With ωB97M-V/SMD//B3LYP-D4, we obtain for aq. Br<sub>2</sub> oxidation of In(OH)<sub>2</sub>(H<sub>2</sub>O)-SbH<sub>2</sub> (In-Sb bond, InSb cluster model) (extra explicit H2O: 3, etchant: 1 mol/L, reaction type: multistep oxidation) (remark: this method missed its lab check; includes the metal's uptake of water; the metal may hold too few waters) an electronic energy of the first intermediate relative to the separated reactants (with the bond whole and no new group other than water on the metal after the oxidant has split) of -265.4 kJ/mol, an electronic energy of the second intermediate relative to the separated reactants (with the bond whole and no new group other than water on the metal after the oxidant has split) of -285.8 kJ/mol, an electronic energy of TS3 (In-Sb bond cleavage) relative to the separated reactants of -265.3 kJ mol⁻¹ and an E<sub>el</sub>(product complex) − E<sub>el</sub>(separated reactants) of -374.6 kJ mol⁻¹.
Calculations on the second transition state in the aqueous cleavage of the Si-Si bond of SiHF2-SiH3 (a cluster model of silicon) by F⁻ with NH4⁺ (3 further explicit waters, etchant at 1 mol/L, its parts already together, associative path; at this point: Si-Si breaks) with ωB97M-V/SMD//B3LYP-D4 yield a Wiberg index of the scissile Si–Si bond to the leaving group of 0.23, an IAO atomic charge at the Si centre of 1.70 e and an IAO atomic charge on the departing Si atom of -0.22 e.
With r2SCAN, we obtain for an O atom (bonded to 1 In, 1 Ga and 2 Zn; 3.92 Å from the defect) at an O vacancy holding two H (charge 0; as two H on metals; the missing O was bonded to 2 Ga and 2 Zn; nearest metals Zn at 1.9 Å, Ga at 2.0 Å, Ga at 2.1 Å, Zn at 2.4 Å and Zn at 3.4 Å) in amorphous oxide with a metal composition of In:Ga:Zn = 1:3:2 (remark: not checked against measurements; a learned potential made the glass; with the core hole its sign may differ) an O 1s BE shift (initial state only) vs. mean O BE of the defect-free film of 0.02 eV and an O 1s BE shift (initial state only, same atom, defective minus pristine) of -0.04 eV.
With optB88-vdW on rev-vdW-DF2 geometries, we obtain for an ordered monolayer of the carboxylic acid C13H10O2 (R-COOH → RCOO* + H*, R = biphenyl-4-yl, H* on a surface anion) on bare m-ZrO<sub>2</sub>(-111) surface (grafting density 2.25 molecules/nm², 1 per simulation cell) (remark: this kind of calculation missed its lab check; such changes were mostly too negative) a Φ<sub>coated</sub> − Φ<sub>uncoated</sub> (step in E<sub>vac</sub> at zero band bending) of -1.11 eV.
Calculations on Ta on Al's site in NbAl3 (I4/mmm) (the lowest of the inequivalent sites) with r2SCAN yield a Ta Bader charge of -0.18 e, an atomic magnetic moment of tantalum of 0 Bohr magnetons, a relaxation volume of 5.2 Å³, a nearest Ta–Nb separation of 2.78 angstrom and a nearest Ta–Al separation of 2.88 angstrom.
Calculations on Re on Zr's site in HfZrO4 (P21) (an ordered alloy) with DD-RSH-CAM (remark: spin-orbit coupling matters here, and is left out; less sure for a partly filled d or f shell; a charge may not be stable) yield an E(3+/2+) - E<sub>VBM</sub> of 2.07 eV, an E<sub>CBM</sub> - E(3+/2+) of 4.65 eV, an E(2+/+) - E<sub>VBM</sub> of 2.29 eV and an E<sub>CBM</sub> - E(2+/+) of 4.43 eV.
With RPBE on r2SCAN+rVV10 geometries, we obtain for a shorted FeCAP made of (111)-oriented Pca21 Hf<sub>0.5</sub>Zr<sub>0.5</sub>O<sub>2</sub> and Ru(0001) electrodes (6 cation planes thick, ordered alloy, hcp Ru strained to fit the film, abrupt single-domain model, polarization counted from cubic fluorite, with Mo in place of all the outermost cations and 1 O added for each outermost cation at its top interface, at the top electrode) (remark: the same calculation in r2SCAN+rVV10 missed its lab check; rough, as the potential in the film isn't linear; includes any change in the interface's bonding) an n-type Schottky barrier for P away from the electrode relative to P toward it of 0.17 eV.
Calculations on N on O's site next to Sn on Ga's site in beta-Ga2O3 (C2/m) (in its lowest form at each charge) with DD-r2SCAN (remark: the supercell may bias an open shell's anisotropy; not checked against measurements) yield a linear strain dependence of the formation energy under in-plane biaxial tension on (001), defect charge +1, Fermi level pinned at the valence band edge of -169 meV/% and a slope of defect formation energy vs. tensile strain, uniaxial stress along [100], charge +1, Fermi level at the valence band edge of -38 meV/%.
With transition-state theory on RPBE with PBEsol's prefactor, we obtain for a single Mn adatom at a close-packed step of Rh(100) (remark: the same calculation in r2SCAN+rVV10 missed its lab check on barriers) an on-terrace surface-diffusion hopping rate per path at 25 °C of 210 s⁻¹, an on-terrace surface-diffusion hopping rate per path at 100 °C of 24000 s⁻¹, an on-terrace surface-diffusion hopping rate per path at 250 °C of 5.3e+06 s⁻¹ and an on-terrace surface-diffusion hopping rate per path at 400 °C of 1e+08 s⁻¹.
With r2SCAN+rVV10, we obtain for the etch step (*Si)2(*SiH)Si(NH2) + HF(g) + HF(g) → (*Si)2SiF(NH2) + *SiH2 + HF(g) (HF breaking the Si-Si dimer bond, with a second HF as the proton's relay) on Si(100)-(2×1), with one NH2 and one H on each dimer, and every NH2 on the same side of the row (1.18 nm² cell) (remark: this method missed its lab check on barriers; a higher saddle may lie on the way; the relay never takes the proton) an activation energy from the adsorbed state of 1.90 eV, an E(TS) − E(separated reactants) of 0.20 eV and a back-reaction barrier from an intermediate of 2.19 eV.
With r2SCAN on HSE06 geometries, we obtain for the P<sub>Si</sub>–Al<sub>Si</sub> pair in zircon-type hafnium orthosilicate (charge -1, spin 1/2, about C1 symmetry, nucleus: O with 1 P at 1.60 Å and 2 Hf at 2.24 to 2.27 Å, 1.6 Å from the atom with the most spin) (remark: this charge is never the stable one; in a test radical the isotropic part was over 25% off the all-electron value) an isotropic hyperfine parameter a for ¹⁷O of -16.8 MHz and an anisotropic part b of the ¹⁷O hyperfine interaction (A∥ = a<sub>iso</sub> + 2b) of -3.69 MHz.
With LAK on r2SCAN geometries, we obtain for an O atom (bonded to 3 Ga; 3.83 Å from the defect) at interstitial H (charge +1; as a hydroxyl; nearest metals Ga at 2.3 Å, Zn at 2.4 Å, Zn at 2.8 Å, Ga at 3.0 Å and Ga at 3.3 Å) in amorphous gallium zinc oxide with an atomic Ga:Zn ratio of 5:1 (remark: such values missed their lab check; a learned potential made the glass) a ¹⁷O QCC (C_Q) of 5.55 MHz.
Calculations on the V<sub>Zn</sub>–Ag<sub>Zn</sub> pair in wurtzite zinc(II) oxide (P6<sub>3</sub>mc) (charge +1, spin 1, about C1 symmetry, nucleus: Zn with 4 O at 1.94 to 2.02 Å, 3.97 Å from the atom with the most spin) with HSE06 (remark: the ground state is unsure; the isotropic part lacks core polarization) yield an isotropic part of the zinc-67 hyperfine coupling of -10.5 MHz and a b(⁶⁷Zn) (hyperfine convention A∥ = a + 2b) of -1.02 MHz.
Calculations on MoOCl4 adsorbed on Mo(110) precovered with 5.3 CO per nm² (1.12 nm² cell) with rev-vdW-DF2 (remark: a pose with a barely broken bond is lower; an adsorbed state may be short-lived; it may split as it lands) yield a shortest Mo-Mo bond length at the adsorbate/surface interface of 2.54 angstrom, a d<sub>min</sub>(Cl–Mo), adsorbate Cl to surface Mo of 2.58 angstrom, a d<sub>min</sub>(O–Mo), adsorbate O to surface Mo of 2.11 angstrom, a r<sub>max</sub>(Mo–Cl), adsorbate-internal bonds of 2.51 angstrom and a molybdenum–oxygen bond length in the adsorbate of 2.12 angstrom.
Calculations on an O atom (bonded to 2 In and 2 Zn; to 1 In and 3 Zn without the defect; 1.95 Å from the defect) at an O vacancy holding one H (charge -1; as H on metal; the missing O was bonded to 3 In and 2 Zn; nearest metals In at 1.8 Å, Zn at 2.1 Å, In at 2.3 Å, In at 2.8 Å and Zn at 2.9 Å) in amorphous indium zinc oxide with an atomic In:Zn ratio of 1:2 with LAK on r2SCAN geometries (remark: such values missed their lab check; a learned potential made the glass; it may ionize in a larger cell; metals trap two of the electrons, and in HSE06 such forms are almost never as stable as charge +1) yield a ¹⁷O QCC (C_Q) of 0.91 MHz.
With ωB97X-D3(BJ), we obtain for the gas-phase oxidative addition Mo(EtCp)2 + HI → MoH(EtCp)2I a d(I–H) of the broken bond in the product of 2.90 angstrom, a Mayer bond order between the formerly bonded I and H atoms in the product of 0.00, a Mo-I distance in the product (new bond) of 2.78 angstrom, a Mo–I Mayer bond order in the product (new bond) of 0.86, a Mo-H distance in the product (new bond) of 1.65 angstrom and a Mo–H Mayer bond order in the product (new bond) of 0.83.
Calculations on a Zn<sub>Al</sub> center in alpha-aluminium oxide (R-3c) (total spin moment of 2 μB in the +1 charge state and 1 μB in the 0 charge state) with DD-r2SCAN (remark: such values missed their lab check) yield a Franck–Condon relaxation energy in charge state +1 after a vertical transition from charge state 0 of 1.18 eV and a Franck–Condon relaxation energy in charge state 0 after a vertical transition from charge state +1 of 1.58 eV.
Calculations on the aqueous oxidation of the Ge-H bond of Ge(SiH3)3-H (a cluster model of SiGe) by H2SO5 (3 further explicit waters, etchant at 1 mol/L, its parts already together, one-step oxidation) with ωB97M-V/C-PCM//B3LYP-D4 (remark: this method missed its lab check; the change with temperature is unreliable; B3LYP-D4 and ωB97M-V disagree, so the saddle may be misplaced; probably too high, as this functional overestimates saddles with a long O-O bond; ωB97M-V's barriers for Ge and SiGe are far above those from measured etch rates) yield a log10 of the pseudo-first-order Eyring rate constant per bond in s⁻¹ at 80 °C and 1 mol/L preassociated etchant of -8.8 and a log10 of the pseudo-first-order Eyring rate constant per bond in s⁻¹ at 130 °C and 1 mol/L preassociated etchant of -7.1.
With r2SCAN on HSE06 geometries, we obtain for the Mg<sub>Al</sub>–Li<sub>Al</sub> pair in wurtzite aluminium nitride (charge -1, spin 1, about Cs symmetry, nucleus: Al with 4 N at 1.84 to 1.90 Å, 3.87 Å from the atom with the most spin, mean of 2 alike) a quadrupole coupling constant C<sub>Q</sub>(²⁷Al) of 5.05 MHz and an atomic spin population (Voronoi partitioning) of -0.004 electrons.
Calculations on N on As's site with added H near the interface of Al2O3 on As-terminated In0.5Ga0.5As(001) (3.8 Å into the In0.5Ga0.5As from interface 1, the upper As-terminated (001) face of In0.5Ga0.5As against Al2O3) with HISS (remark: one site in one model; includes a wider rearrangement of the stack; not checked against measurements) yield a H binding energy relative to the gas-phase atom (positive when bound, electron chemical potential at the In<sub>0.5</sub>Ga<sub>0.5</sub>As CBM) of 2.78 eV.
With r2SCAN, we obtain for an O atom (neighbours Zn at 1.88 Å (which has 3 O), Zn at 1.99 Å (4 O), In at 2.22 Å (5 O), In at 2.39 Å (6 O); 2.98 Å from the defect) at an O vacancy (charge +2; the missing O was bonded to 1 Ga and 2 Zn; nearest metals Zn at 2.1 Å, Zn at 2.3 Å, Ga at 2.9 Å, Zn at 3.1 Å and Zn at 3.2 Å) in amorphous oxide with a metal composition of In:Ga:Zn = 1:1:4 (remark: not checked against measurements; a learned potential made the glass; without the cell's charged background, about 0.2 eV higher per unit of positive charge; with the core hole its sign may differ) an O 1s BE shift (initial state only) vs. mean O BE of the defect-free film of 0.52 eV and an O 1s BE shift (initial state only, same atom, defective minus pristine) of 0.46 eV.
With ωB97X-D3(BJ), we obtain for the homogeneous gas-phase protolytic reaction between Ti(NH<sub>2</sub>)<sub>3</sub>Br and NH<sub>3</sub> producing Ti(NH<sub>2</sub>)<sub>4</sub> and HBr a ΔS<sub>rxn</sub> at 298 K and 1 bar of 4.8 J/(mol K) and a zero-point vibrational energy contribution to the heat of reaction of -13.7 kJ mol⁻¹.
Calculations on an O atom (bonded to 1 Ga and 2 Zn; 3.20 Å from the defect) at an O vacancy with one H 4.0 Å away (charge -1; as H on metal; the missing O was bonded to 1 Ga and 2 Zn; the metals nearest to the vacant site are Zn at 1.4 Å, Zn at 1.7 Å, Ga at 2.1 Å, Ga at 3.1 Å and Zn at 3.2 Å) in amorphous gallium zinc oxide with an atomic Ga:Zn ratio of 1:2 with HSE06 on r2SCAN geometries (remark: such values missed their lab check; a learned potential made the glass; metals trap two of the electrons, and in HSE06 such forms are almost never as stable as charge +1) yield a ¹⁷O QCC (C_Q) of 6.57 MHz.
With r2SCAN on r2SCAN+rVV10 geometries, we obtain for a surface O atom (bonded to O and 2 Ti; 1.8 Å below the adsorbate-free surface's top heavy atom; one of 2 alike) beside reacted XeF2 (split into Xe (with no bond to the surface) and 2 × F (on Ti)) on clean (101)-oriented anatase-type TiO<sub>2</sub> surface (surface coverage 0.86 nm⁻²) (remark: other products may be lower; less sure, as electrons probably drifted into a level that the hole pulls down) a Bader charge on O in the core-hole state, including the charge of the hole of -0.41 e.